Simulation summary

When 12.5 cat.% Mo-doped tetragonal ZrO<sub>2</sub> (P42/nmc) with compensating vacancies on 6.25% of cation sites (σ = 0, single SQS configuration, Zr<sub>26</sub>Mo<sub>4</sub>O<sub>64</sub>) is calculated with DFT (LDA) (remark: the same calculation in r2SCAN+rVV10 missed its lab check; the tetragonal cell is distorted, and is tetragonal only on average), the relative energy with respect to the ferroelectric Pca2_1 phase is -15.4 meV per formula unit.
When the aqueous equilibrium [GeF2(OH)2(H2O)2] ⇌ [GeF2(OH)3]⁻ + H2O + H⁺ is calculated with ωB97M-V/SMD//B3LYP-D4 with 12 explicit outer waters plus a DLPNO-CCSD(T) correction found without them (remark: the same calculation in ωB97M-V/SMD missed its lab check; the method's mean absolute error on like measurements is 1.9 log units), the pKa (25 °C) is 0.0.
When an H atom (neighbours In at 1.81 Å (which has 5 O), Zn at 1.81 Å (4 O); nearest O at 2.63 and 2.86 Å) at an O vacancy holding one H (charge 0; as H on metal; the missing O was bonded to 1 In, 1 Ga and 1 Zn; nearest metals Zn at 1.7 Å, In at 2.0 Å, Ga at 2.4 Å, Ga at 3.4 Å and Ga at 3.6 Å) in amorphous InGaZnO4 (cooled at 3 K/ps) is calculated with DFT (r2SCAN) (remark: a learned potential made the glass; this form is never the stable one in HSE06), the s-projected atomic spin population (PAW sphere) is 0.002 electrons.
We ran rev-vdW-DF2 + harmonic transition-state theory on O penetration into Al<sub>3</sub>Sc(111) (Al/Sc termination) (most weakly bound O adatom at a coverage of 10.3 atoms/nm² (9 per cell), the rest remaining adsorbed, from its most stable surface site to its most stable subsurface site within 2.15 Å of the surface) (remark: not checked against measurements; the layer reconstructs the surface, and other reconstructions may be lower) and found that its log₁₀(k/s⁻¹) at 200 °C is -2.5, its log₁₀(k/s⁻¹) at 300 °C is 0.2 and its log₁₀(k/s⁻¹) at 400 °C is 2.1.
When GaN (P63mc) (wurtzite structure, in tension along [10-10], other stresses relaxed) is calculated with DFT (r2SCAN), the length of the most stretched Ga–N bond at 0% tensile strain is 1.949 Å, the length of the most stretched Ga–N bond at 1% tensile strain is 1.956 Å, the length of the most stretched Ga–N bond at 2.5% tensile strain is 1.968 Å, the length of the most stretched Ga–N bond at 5% tensile strain is 1.991 Å, the length of the most stretched Ga–N bond at 7.5% tensile strain is 2.017 Å and the length of the most stretched Ga–N bond at 10% tensile strain is 2.050 Å.
We ran BEEF-vdW on rev-vdW-DF2 geometries on an ordered monolayer of the amine C6H7N (R-NH2 → RNH2*, R = phenyl) on unmodified HfO<sub>2</sub>(001) in the monoclinic phase (molecular coverage 2.53 nm⁻², 2 per periodic cell) (remark: this kind of calculation missed its lab check; such changes were mostly too negative; includes a rearrangement of the surface) and found that its Φ<sub>coated</sub> − Φ<sub>uncoated</sub> (step in E<sub>vac</sub> at zero band bending) is -1.48 eV.
When an N atom (bonded to 2 C) of gaseous N,N'-dimethylacetamidine (HMe-amd) (free gas-phase molecule) is calculated with r2SCAN+rVV10, the d<sub>min</sub>(N–C) is 1.28 Å and the max. N-C bond distance is 1.45 Å.
When the reaction cod* + O* → cyclo[CH2CH2CHCHCH2CHCHCH]* + OH* on Rh(211) (cod: 1,5-cyclooctadiene) is calculated with rev-vdW-DF2 (remark: not checked against measurements), the reaction energy at infinite separation of the adsorbed species is -0.52 eV.